Simulation summary

formula & symmetry & theory & DOS near E$_F$ (about ±0.2 eV) [states/eV per atom] \\
\hline
AlMo$_3$Nb$_2$ & Cmmm, No. 65 & HSE06 & 0.574 \\